First-principles data

r2SCAN+U gives SrMn4O8 (C2/m) an average frequency weighted by the Sr partial VDOS of 118 cm-1, an average frequency weighted by the Mn partial VDOS of 311 cm-1 and an average frequency weighted by the O partial VDOS of 464 cm-1. DFT-r2SCAN gives SrPdAs (P63/mmc) an average frequency weighted by the Sr partial VDOS of 103 cm-1, an average frequency weighted by the Pd partial VDOS of 111 cm-1 and an average frequency weighted by the As partial VDOS of 144 cm-1. DFT-r2SCAN predicts that K3Y(BO3)2 (Pnnm) has an average frequency weighted by the K partial VDOS of 136 cm-1, an average frequency weighted by the Y partial VDOS of 194 cm-1, an average frequency weighted by the B partial VDOS of 888 cm-1 and an average frequency weighted by the O partial VDOS of 442 cm-1. r2SCAN+rVV10 gives 4Hc-TaSe2 an average frequency weighted by the Ta partial VDOS of 135 cm-1. DFT-r2SCAN gives Ba7CaIr2O12 (R32) an average phonon frequency ⟨ω⟩ of 249 cm-1, a Debye temperature from the mean phonon frequency of 477 K, a maximum phonon gap width Δω_max of 14 cm-1, a ZPE of 46.2 meV/atom and a constant-volume specific heat (Cv, 298 K) of 0.301 J/(g K). r2SCAN+rVV10 predicts that EuCl3·6H2O (P2/c) has an average frequency weighted by the Eu partial VDOS of 121 cm-1, an average frequency weighted by the O partial VDOS of 395 cm-1, an average frequency weighted by the H partial VDOS of 1631 cm-1 and an average frequency weighted by the Cl partial VDOS of 137 cm-1. DFT-r2SCAN predicts that Tb3FeGaS7 (P63) has an average frequency weighted by the Tb partial VDOS of 98 cm-1, an average frequency weighted by the Fe partial VDOS of 136 cm-1, an average frequency weighted by the Ga partial VDOS of 191 cm-1 and an average frequency weighted by the S partial VDOS of 244 cm-1. DFT-r2SCAN predicts that low-temperature monoclinic BiPO4 has an average frequency weighted by the Bi partial VDOS of 90 cm-1, an average frequency weighted by the P partial VDOS of 627 cm-1 and an average frequency weighted by the O partial VDOS of 484 cm-1. DFT-r2SCAN predicts that AlVO4 (Cmcm) has an average frequency weighted by the Al partial VDOS of 384 cm-1, an average frequency weighted by the V partial VDOS of 427 cm-1 and an average frequency weighted by the O partial VDOS of 489 cm-1. DFT-r2SCAN gives melilite-type Ba2ZnGe2OS6 an average frequency weighted by the Ba partial VDOS of 87 cm-1, an average frequency weighted by the Zn partial VDOS of 144 cm-1, an average frequency weighted by the Ge partial VDOS of 228 cm-1, an average frequency weighted by the O partial VDOS of 404 cm-1 and an average frequency weighted by the S partial VDOS of 238 cm-1. r2SCAN+rVV10 predicts that Na4La3CeS8 (R-3m) has an average frequency weighted by the Na partial VDOS of 142 cm-1, an average frequency weighted by the La partial VDOS of 115 cm-1, an average frequency weighted by the Ce partial VDOS of 114 cm-1 and an average frequency weighted by the S partial VDOS of 204 cm-1. DFT-r2SCAN predicts that SrAl2Ge2O8 (P-3) has an average frequency weighted by the Sr partial VDOS of 121 cm-1, an average frequency weighted by the Al partial VDOS of 489 cm-1, an average frequency weighted by the Ge partial VDOS of 307 cm-1 and an average frequency weighted by the O partial VDOS of 479 cm-1. DFT-r2SCAN gives h-HfRuP an average frequency weighted by the Hf partial VDOS of 120 cm-1, an average frequency weighted by the Ru partial VDOS of 163 cm-1 and an average frequency weighted by the P partial VDOS of 323 cm-1. r2SCAN+rVV10 gives Mg2HgZn2Se5 (I-4m2) an average frequency weighted by the Mg partial VDOS of 255 cm-1, an average frequency weighted by the Hg partial VDOS of 61 cm-1, an average frequency weighted by the Zn partial VDOS of 141 cm-1 and an average frequency weighted by the Se partial VDOS of 148 cm-1. r2SCAN+rVV10 predicts that Ca3Sb2 (P-3m1) has an average frequency weighted by the Ca partial VDOS of 155 cm-1 and an average frequency weighted by the Sb partial VDOS of 96 cm-1. DFT-r2SCAN predicts that Ag2Cr2SbS6 (C2/m) has an average frequency weighted by the Ag partial VDOS of 80 cm-1, an average frequency weighted by the Cr partial VDOS of 239 cm-1, an average frequency weighted by the Sb partial VDOS of 132 cm-1 and an average frequency weighted by the S partial VDOS of 261 cm-1. DFT-r2SCAN gives Sr2InSbO6 (P21/c) an average frequency weighted by the Sr partial VDOS of 135 cm-1, an average frequency weighted by the In partial VDOS of 185 cm-1, an average frequency weighted by the Sb partial VDOS of 248 cm-1 and an average frequency weighted by the O partial VDOS of 402 cm-1. r2SCAN+rVV10 gives Ca2MgAs2 (Cmc21) an average frequency weighted by the Ca partial VDOS of 167 cm-1, an average frequency weighted by the Mg partial VDOS of 253 cm-1 and an average frequency weighted by the As partial VDOS of 142 cm-1. DFT-r2SCAN gives BaAuSF (Cmme) an average frequency weighted by the Ba partial VDOS of 96 cm-1, an average frequency weighted by the Au partial VDOS of 73 cm-1, an average frequency weighted by the S partial VDOS of 236 cm-1 and an average frequency weighted by the F partial VDOS of 222 cm-1. DFT-r2SCAN predicts that NiCo2S4 (Fd-3m) has an average frequency weighted by the Ni partial VDOS of 206 cm-1, an average frequency weighted by the Co partial VDOS of 222 cm-1 and an average frequency weighted by the S partial VDOS of 301 cm-1. DFT-r2SCAN gives SrCaZnP2 (Cmc21) an average frequency weighted by the Sr partial VDOS of 119 cm-1, an average frequency weighted by the Ca partial VDOS of 165 cm-1, an average frequency weighted by the Zn partial VDOS of 141 cm-1 and an average frequency weighted by the P partial VDOS of 234 cm-1. r2SCAN+rVV10 gives Ag2MnAlTe4 (I-4) an average frequency weighted by the Ag partial VDOS of 84 cm-1, an average frequency weighted by the Mn partial VDOS of 165 cm-1, an average frequency weighted by the Al partial VDOS of 269 cm-1 and an average frequency weighted by the Te partial VDOS of 103 cm-1. r2SCAN+rVV10 gives Hg3(BO3)2 (R-3c) an average frequency weighted by the Hg partial VDOS of 94 cm-1, an average frequency weighted by the B partial VDOS of 889 cm-1 and an average frequency weighted by the O partial VDOS of 495 cm-1. DFT-r2SCAN gives CsZn4(BO3)3 (P2/c) an average frequency weighted by the Cs partial VDOS of 65 cm-1, an average frequency weighted by the Zn partial VDOS of 189 cm-1, an average frequency weighted by the B partial VDOS of 893 cm-1 and an average frequency weighted by the O partial VDOS of 497 cm-1.